First-principles data

GGA-PBEsol gives AlBPSb (P3m1, #156) (under uniaxial strain of +2.4% in the [0001] direction) a mean transverse strain of -0.313 %.
GGA-PBEsol predicts that beryllium (P63/mmc, #194) (under uniaxial strain of +2.4% in the [0001] direction) has a mean transverse strain of -0.017 %.
GGA-PBEsol gives Al3AsSb2 (P3m1) (+3% uniaxial strain along [0001]) a mean transverse strain of -0.632 %.
GGA-PBEsol predicts that GaBP2 (R3m, #160) (under uniaxial strain of +4.5% in the [11-20] direction) has a mean transverse strain of -0.814 %.
GGA-PBEsol predicts that ordered Sc0.5In0.5N (R3m, #160) (under uniaxial strain of +2.25% in the [11-20] direction) has a mean transverse strain of -0.808 %.
GGA-PBEsol predicts that HfSiC2 (P3m1, #156) (under uniaxial strain of +2% in the [1-100] direction) has a mean transverse strain of -0.629 %.
GGA-PBEsol gives zinc-blende ZnS (F-43m, #216) (under uniaxial strain of -0.75% in the [111] direction) (remark: doubtful) a mean transverse strain of 0.216 %.
r²SCAN gives Al3BN2P2 (P-4m2, #115) (under uniaxial strain of +2.4% in the [001] direction) a mean transverse strain of -0.738 %.
GGA-PBEsol gives InAl2BN4 (P-42m, #111) (under uniaxial strain of +2% in the [001] direction) a mean transverse strain of -0.618 %.
GGA-PBEsol gives trilithium arsenide (P63/mmc, #194) (under uniaxial strain of +2% in the [0001] direction) a mean transverse strain of -0.064 %.
GGA-PBEsol predicts that ordered Ga0.5Al0.5As (P3m1, #156) (under uniaxial strain of +2.4% in the [0001] direction) has a mean transverse strain of -0.432 %.
GGA-PBEsol gives carborundum (P3m1, #156) (under uniaxial strain of -1% in the [1-100] direction) a mean transverse strain of 0.146 %.
GGA-PBEsol gives BeZnSeTe (R3m, #160) (under uniaxial strain of +2% in the [0001] direction) a mean transverse strain of -0.480 %.
GGA-PBEsol gives hexagonal lanthanum sesquioxide (P-3m1, #164) (under uniaxial strain of -1% in the [11-20] direction) a mean transverse strain of 0.444 %.
GGA-PBEsol gives rhombohedral tetraaluminium tricarbide (R-3m, #166) (under uniaxial strain of +1.6% in the [0001] direction) a mean transverse strain of -0.186 %.
GGA-PBEsol gives CaZn2P2 (P-3m1) (-3% uniaxial strain along [0001]) a mean transverse strain of 0.582 %.
GGA-PBEsol predicts that rutile magnesium difluoride (P42/mnm, #136) (under uniaxial strain of +2% in the [001] direction) has a mean transverse strain of -0.561 %.
GGA-PBEsol predicts that ZrO2 (P42/nmc) (+1% uniaxial strain along [110]) has a mean transverse strain of -0.195 %.
GGA-PBEsol gives ScAlN2 (R3m) (+0.8% uniaxial strain along [1-100]) a mean transverse strain of -0.227 %.
GGA-PBEsol gives cadmium metaarsenate (P-31m, #162) (under uniaxial strain of +0.75% in the [0001] direction) a mean transverse strain of -0.121 %.
GGA-PBEsol predicts that LaAl2Ge2 (P-3m1) (+2% uniaxial strain along [0001]) has a mean transverse strain of -0.748 %.
r²SCAN predicts that calcium dicarbide-I (under uniaxial strain of +3% in the [110] direction) has a mean transverse strain of -0.353 %.
GGA-PBEsol predicts that GaAlN2 (P4/mmm) (+1.5% uniaxial strain along [110]) has a mean transverse strain of -0.420 %.
GGA-PBEsol gives beta-trilithium nitride (under uniaxial strain of -1.5% in the [1-100] direction) a mean transverse strain of 0.323 %.